Crystal & Case & Method & Remark & Bader charge of the reacting Cu atom at the transition state [e] & Bader charge of the reacting O atom at the transition state [e] & Bader charge of the reacting W atom at the transition state [e] & Bader charge of the reacting F atom at the transition state [e] \\
\hline
bare Cu2O(111) & reaction WF6 → WF5* + F* (dissociative adsorption), lateral cell size 1.24 nm² & r2SCAN+rVV10 & other bonds change too; charges from the smooth valence density & 0.63 & -1.08 & 3.27 & -0.69 \\